1. bismuth indium telluride BiIn4Te3 in No. 221: r2SCAN+rVV10 rigidity modulus 24 GPa, modulus of elasticity 62 GPa
2. ordered Cd0.5Zn0.5As2 in No. 22: r2SCAN, on the structure from r2SCANh, of the electrons alone, at long wavelengths r2SCAN refractive index 3.624, Δn (r2SCAN) 0.261
3. wurtzite-derived ZnSiN2 (1 1 0): r²SCAN ionisation energy 5.0 eV
4. osmium arsenide OsAs4 in No. 14, carriers: electrons: HSE06 with spin-orbit coupling where it matters, over all directions electron effective mass 0.34 m₀
5. K6O2Se in No. 162: r2SCAN+rVV10 compression modulus 17 GPa
6. Li3MgB6C6 in P312: r²SCAN volume 9 Å^3/atom
7. ordered Ta0.5Nb0.5Ni3 (1 1 3) in No. 123, no spin: r²SCAN surface energy 2.7 J m-2
8. Pt2TeSe2 in R-3m, spin-orbit: if heavy: Ziman's formula (on r2SCAN's electron-phonon coupling, with PBEsol's spin-orbit correction) d ln ρe-ph/dT at T = 300 K (r2SCAN, SOC-corrected where applicable) 0.355 % per K
9. Co-Pt-Be compound Co3PtBe4 in No. 123: r²SCAN magnetic moment per atom 0.0 μB per atom
10. Li-Sc-Au compound LiScAu6 in No. 225: r²SCAN theoretical density 14.77 g/cc, energy above the convex hull of competing phases 98 meV per atom, E_coh per atom 3.67 eV/atom, electronic density of states at the Fermi level N(EF) 0.38 per eV per atom
11. CuHgCdInTe4 in I-4, temperature: 600, bands: hse06, carriers: holes, doping: 19: AMSET without the carriers' screening of phonons (r2SCAN's bands fitted to HSE06's, with spin-orbit coupling) Seebeck coefficient calculated with AMSET at 600 K and a hole concentration of 10¹⁹ cm⁻³ 356 μV K⁻¹, (S²σ)_max for hole doping (AMSET, T = 600 K) 16.1 μW/(cm K²), doping-optimised p-type AMSET power factor along the most favourable axis at 600 K 16.3 μW/(cm K²), AMSET peak σS² along the most favorable axis divided by σS² along the least favorable axis at equal p-type doping and 600 K 1.0, dimensionless figure of merit at 600 K, optimized over hole concentration, for an assumed phonon thermal conductivity 0.61
12. chromium telluride CrTe in No. 166, double counting: fixed, kelvin: 600: r2SCAN+DMFT at 600 K with a fixed double counting, paramagnetic Eg (DMFT, paramagnetic) 0.0 eV, largest long-time local moment (z component, paramagnetic DMFT) 4.10 μ_B, largest instantaneous local magnetic moment along one axis from DMFT 4.21 μ_B [observed: CrTe (B8_1 (NiAs type), P63/mmc): band gap = 0 eV (metallic, no gap)]
13. Cs2ScRe(CN)6 (1 0 0) in No. 225: r2SCAN+rVV10 surface energy 0.6 J m-2
14. fluorite-type CoSi2 in No. 225: r²SCAN formation energy from the elements -0.4 eV/atom [observed: formation enthalpy = -103 kJ/mol]
15. CdInTeI in No. 160: r2SCAN+rVV10 formation energy from the elements -0.4 eV/atom
16. AuSi2P3 in Cc: HSEsol volume 19 Å^3/atom